First-principles data

At the transition-state theory on rev-vdW-DF2//r²SCAN+rVV10 level, the reaction O-Fe(iPr-amd)* + H2S → O-Fe(SH)* + HiPr-amd (co-reactant's ligand exchange; following O-H* + Fe(iPr-amd)2 → O-Fe(iPr-amd)* + HiPr-amd; the grafted Fe is bonded to one O and one OH of the surface; iPr-amd = N,N'-diisopropylacetamidinato) on silanol-terminated SiO2(101) in the α-cristobalite structure, αOH = 4.9 OH/nm² (single silanols only) (1.63 nm² cell) (remark: r2SCAN+rVV10 missed its lab check on barriers; the products lie above the transition state) shows a log₁₀ of the rate of crossing the barrier from the gas, per free site, in s⁻¹, at p = 1 Torr and T = 300 °C of 4.8, a log₁₀ of the rate of crossing the barrier from the gas, per free site, in s⁻¹, at p = 1 Torr and T = 400 °C of 4.5, a lg(k/s⁻¹), adsorbed state → TS, at 100 °C of 9.4, a lg(k/s⁻¹), adsorbed state → TS, at 200 °C of 10.0, a lg(k/s⁻¹), adsorbed state → TS, at 300 °C of 10.4 and a lg(k/s⁻¹), adsorbed state → TS, at 400 °C of 10.7.
At the transition-state theory on rev-vdW-DF2//r²SCAN+rVV10 level, the etch step (*Ge)SiH2F + HF(g) → *GeH + SiH2F2(g) (HF breaking the last Si-Ge back bond) on (111)-oriented germanium in which every top surface atom carries one H atom (1.25 nm² cell) (remark: r2SCAN+rVV10 missed its lab check on barriers) shows a base-10 logarithm of the reaction rate in s⁻¹ per unoccupied site, starting from the gaseous reactant at 1 Torr and 25 °C of -13.3, a base-10 logarithm of the reaction rate in s⁻¹ per unoccupied site, starting from the gaseous reactant at 1 Torr and 250 °C of -6.6, a base-10 logarithm of the reaction rate in s⁻¹ per unoccupied site, starting from the gaseous reactant at 1 Torr and 600 °C of -2.9, a log₁₀[k(25 °C)/s⁻¹] for reaction from the adsorbed complex of -7.8 and a log₁₀[k(250 °C)/s⁻¹] for reaction from the adsorbed complex of 0.5.